Computed values

Within HSE06, a neutral P interstitial in Y8As3PS3 in R-3m (30-atom cell, from the pure elements) (remark: doubtful: it includes the strain energy of another functional's geometry) is found to have an E_f of -4.00 eV.
Within r²SCAN+SOC, a V(Ga)^0 center (4-fold site) in AlGa3Ir4Ca2 in P-4m2, tetragonal (30-atom host supercell, chemical potentials taken from the elemental phases) (remark: doubtful: it includes the strain energy of another functional's geometry) is found to have an E_f of 2.23 eV.